Calculated properties

At the r2SCAN level, U3Si2C2 (space group #139) shows a spectral reflectance R(λ) at 450 nm of 46 %, a spectral reflectance R(λ) at 550 nm of 53 %, a spectral reflectance R(λ) at 633 nm of 55 % and a spectral reflectance R(λ) at 650 nm of 55 %. According to HSE06, Cs2LiFeBr6 (space group Fm-3m) has a max abs(m) in Fe atomic spheres of 4.08 μ_B.